Calculated properties

trigonal GdGeSbO6 (space group P312)
functional: r2SCAN
abs(m_spin) on Gd (SOC): 6.85 μB
total spin magnetic moment with spin-orbit coupling: 6.97 μB per formula unit

hexagonal Sn3AgY5 (space group P6_3/mcm)
functional: r2SCAN
abs(m_spin) on Y (SOC): 0.16 μB
total spin magnetic moment with spin-orbit coupling: 1.57 μB per formula unit

tetragonal AuIr2Y3 (space group P4/mmm)
functional: r2SCAN
abs(m_spin) on Ir (SOC): 0.24 μB

Ac2MnFeO6 (space group Cmmm)
functional: r2SCAN+U
abs(m_spin) on Mn (SOC): 3.27 μB
abs(m_spin) on Fe (SOC): 3.88 μB

triclinic Sn2MnPbCl8 (space group P-1)
functional: r2SCAN+U+rVV10
abs(m_spin) on Mn (SOC): 4.49 μB

K3Ce3PuO8 (space group R-3m)
functional: r2SCAN+U
abs(m_spin) on Ce (SOC): 0.91 μB
abs(m_spin) on Pu (SOC): 3.43 μB

Fr4CmO4 (space group C2/m)
functional: r2SCAN+rVV10
Cm spin moment magnitude (with SOC): 5.33 μB

CmBr4 (space group P-1)
functional: r2SCAN+rVV10
Cm spin moment magnitude (with SOC): 6.57 μB

orthorhombic ScCmSe3 (space group Cmcm)
functional: r2SCAN
Cm spin moment magnitude (with SOC): 6.60 μB

triclinic Nb5Ta2Ti4 (space group P-1)
functional: r2SCAN
abs(m_spin) on Ti (SOC): 0.36 μB
total spin magnetic moment with spin-orbit coupling: 2.01 μB per formula unit

tetragonal Ir4NiY2Si3 (space group P-4m2)
functional: r2SCAN
abs(m_spin) on Ni (SOC): 0.33 μB

tetragonal Sn4Rh3MnSr2 (space group P-4m2)
functional: r2SCAN
abs(m_spin) on Mn (SOC): 3.95 μB